Calculated properties

Calculations on a nearest-neighbor Ca_Al–F_O pair in sapphire (Al2O3) (in the q = 0 charge state) with DFT-r2SCAN (remark: such values missed their lab check, which had only other elements) yield a ΔE_B(Al 2p) relative to the perfect crystal (initial state, mean of 2 atoms 2.4 Å from the defect centre) of 0.34 eV and an Al 2p initial-state CLS (binding-energy scale, perfect-crystal reference) of one atom at a distance of 2.6 Å from the defect centre of 0.46 eV.